Simulation summary

Pt3Ni4Ge4 in P3m1 | r2SCAN | formation energy: -0.27 eV per atom
monoclinic Li₃NbS₂Se₂ in Cc, ordered Cc structure with 67% unlike-atom pairs | HSE06 | density: 2.371 g/cm³ | mean distance to the nearest neighbour: 2.383 Å | lattice constant a: 14.87 Å | lattice constant b: 8.729 Å | lattice constant c: 8.735 Å | β of the conventional cell: 124.0 °
β-BaCu₂S₂ | PET-MAD-S 1.6 (machine-learned potential) (remark: without LO-TO splitting) | highest zone-center phonon frequency: 297 cm⁻¹
ordered Sb₂S₀.₅Se₀.₅Te₂, 2D form, uniaxial ε = -1% along the shortest lattice translation | PBEsol | mean electron effective mass: 0.11 electron masses
thortveitite-type scandium pyrogermanate | B3LYP | calculated smallest direct gap: 6.646 eV
monoclinic Cu₄AgSn in C2/m | r2SCAN | density of states within about 0.2 eV of the Fermi level: 0.271 states/eV per atom
tetragonal WCo₃ in P4/mmm | vdW-DF2 | net magnetic moment: 0.88 μB per atom
tetragonal Ba₂NiP₂ in I4/mmm, pressure: 3 GPa | PBEsol | volume: 27.7 Å³ per atom
tetragonal UGeSe in I4/mmm, uniaxial [001] strain of +0.5% | HSE06 | density of states within about 0.2 eV of the Fermi level: 0.182 states/eV per atom | spin polarisation near the Fermi level: 8.40 % | largest spin moment on one atom: 1.944 μB [measured: unstrained UGeSe (UGeTe type, I4/mmm): ordered moment 0.3 μB (for U)]
monoclinic ordered AlTa₀.₅Nb₀.₅O₄ in Cm, (100) biaxial strain, ε = -2% | PBEsol | mean electron effective mass: 1.57 electron masses
Pt2Pd3Si4 in P3m1, at 10 GPa | r2SCAN | change in volume: -6.296 %
tetragonal BaSr₂Ca₃ in P4/mmm, (100) biaxial strain, ε = +1% | r2SCAN | volume: 51.2 Å³ per atom